r²SCAN run on CrAu5 in Cmmm finished: Bader volume averaged over Cr sites = 11.2 Å³, Bader volume averaged over Au sites = 18.4 Å³
r²SCAN run on triclinic Am4Se7S in P1, no. 1 finished: magnetic moment per atom = 2.05 Bohr magnetons per atom
r²SCAN+rVV10 run on monoclinic ThI2Cl2 in C2/m, no. 12 finished: Bader volume averaged over Th sites = 21.0 Å³, Bader volume averaged over I sites = 52.1 Å³, Bader volume averaged over Cl sites = 30.6 Å³
r²SCAN+rVV10 run on triclinic BaAg2GeTeS3 in P1, no. 1 finished: elastic constant C24 = -6.5 GPa, elastic constant C25 = 6.2 GPa, elastic constant C26 = -7.0 GPa, elastic constant C34 = -1.9 GPa, elastic constant C35 = 10.6 GPa, elastic constant C36 = -2.8 GPa
r²SCAN run on cubic Li2BaSrH6 in Fm-3m, no. 225 finished: E_form = -0.61 eV/atom
r²SCAN run on orthorhombic CaSc2Cu4Si4 in Immm, no. 71 finished: ε_2 at 3 eV excluding the intraband (Drude) term = 16, ε_2 at 5 eV excluding the intraband (Drude) term = 9.2
r²SCAN run on monoclinic Ba2Ga3Si2 in C2/m, no. 12 finished: ε_2 at 3 eV excluding the intraband (Drude) term = 16, ε_2 at 5 eV excluding the intraband (Drude) term = 6.1
r²SCAN run on orthorhombic Y2Cu3Au in Fmmm, no. 69 finished: ε_2 at 3 eV excluding the intraband (Drude) term = 9.0, ε_2 at 5 eV excluding the intraband (Drude) term = 4.0
r²SCAN+rVV10 run on SrCaAg2Bi2 in P-3m1 finished: volume = 27.9 Å³/atom
r²SCAN run on orthorhombic V5Ru6Pt in Immm, no. 71 finished: bulk resistivity times mean free path along the axis where the product is largest = 26.6 ×10⁻¹⁶ Ω m²
r²SCAN+rVV10 run on triclinic C15H12F2O2 in P-1, no. 2 finished: valence-band separation E_v1 − E_v2 = 0.02 eV
r²SCAN shifted to the HSE06 gap run on Li2In2GeS6 in Cc finished: refractive index extrapolated to infinite wavelength = 2.22, electronic contribution to the dielectric constant = 4.91, refractive index at 589 nm = 2.31, optical anisotropy Δn in the long-wavelength limit = 0.042, refractive-index anisotropy at 589 nm = 0.051, Abbe's number = 17